DFT results

Q: What does HSE06 give for AlNb [P4/nmm]?
A: The volume is 17.3 Å³ per atom.

Q: What does r2SCAN+D3(BJ)-ATM give for SnK2Br4 [C2/m]?
A: The volume is 34.0 Å³ per atom.